First-principles data

r2SCAN meta-GGA run on tetragonal BaMg2Sb2 (space group I4/mmm, no. 139) (remark: without LO-TO splitting) finished: highest-frequency Γ mode without LO–TO splitting = 269 cm⁻¹
HISS run on cubic Rb2NaCaF6 (space group Fm-3m, no. 225), at a pressure of 6 GPa (remark: without LO-TO splitting) finished: highest-frequency Γ mode without LO–TO splitting = 486 cm⁻¹